crystal & symmetry & system & functional & remark & result & experimental value \\
\hline
CuPZn & F-43m & - & r2SCAN, of the electrons alone, at long wavelengths & - & RI 4.379; n_max − n_min 0.000 & - \\
BiKO6Ti2 & P3 & - & hybrid DFT (HSE06) & - & heat of formation -2.39 eV atom⁻¹ & - \\
strontium indate (SrIn2O4) & Fd-3m & - & hybrid DFT (HSE06) & without LO-TO splitting & top zone-centre optical mode 606 cm^-1 & - \\
barium disulfide (BaS2) & I4/mcm & - & r2SCAN+rVV10 & - & D_calc 4.09 g cm⁻³; formation energy with respect to competing phases 25 meV per atom; E_coh 4.46 eV atom⁻¹ & BaS2 (YbS2 type, C2/c): density 3.84 g/cm³ (single crystal, X-ray density, X-ray diffraction) \\
Ba2MoO6Zn & P-3m1 & - & a calculation of effective masses (r2SCAN on HSE06's structure, without spin-orbit coupling) & - & r²SCAN mean hole effective mass m_h* 6.85 m_e; conduction-band density of states effective mass 7.76 m_e; minimum directional electron effective mass 1.43 m_e; electron effective mass in the heaviest direction 7.96 m_e; energy of the next band above the CBM at the same k-point, relative to the CBM 0.51 eV; DOS effective mass m_d* for holes 23.42 m_e & - \\
silver tetrachloropalladate (Ag2PdCl4) & Cmce & - & DFT (r2SCAN) & - & net magnetic moment μ 0.00 μB/atom & - \\
sodium triborate (NaB3O5) & Pnma & - & r2SCAN+rVV10 & - & calculated band-gap energy 4.55 eV & - \\
Br2O5Sb4 & P2_1/c & - & r2SCAN with independent particles and HSE06's gap, at 589 nm & - & double refraction at 589 nm (if that is longer than the direct-gap wavelength) 0.136; n at 589 nm (for ħω < direct E_g) 2.31 & - \\
Li6BeO4 & Pban & temperature: 300, bands: hse06, carriers: holes, doping: 19 & perturbation theory (r2SCAN) & - & clamped-ion permittivity ε_∞ used for AMSET transport calculations 2.8 & - \\
Rb2KScF6 & I4/m & - & r2SCAN, of the electrons alone, at long wavelengths & - & RI 1.436; n_max − n_min 0.006 & - \\
CaLi2Pd3 & P6/mmm & element: Ca & PET-MAD, harmonic (on a structure that the potential relaxed and DFT didn't) & - & frequency of the softest zone-centre optic mode with a machine-learning interatomic potential (negative when imaginary) 50 cm^-1; highest Γ-point phonon frequency without LO-TO splitting (machine-learning potential) 485 cm^-1; lowest cell-doubling zone-boundary phonon frequency (MLIP, imaginary modes shown as negative) 43 cm^-1; most negative phonon frequency (MLIP, 0 if no imaginary modes) 0 cm^-1; highest phonon wavenumber calculated with a machine-learning force field 497 cm^-1; first moment of the normalised phonon DOS from a machine-learned potential 210 cm^-1 & - \\
RhPS & P213 & - & hybrid DFT (HSE06) & - & calculated smallest direct gap 2.46 eV & - \\